Compound; Space group; Theory; Result
LaSc3Ag4; P4/mmm; r²SCAN; E_form -0.22 eV atom⁻¹
NiPdSi2; P21/m; r²SCAN; "L* value 75; a* value 0.00; b* (CIELAB color) -1; CIE 1976 a,b chroma 1"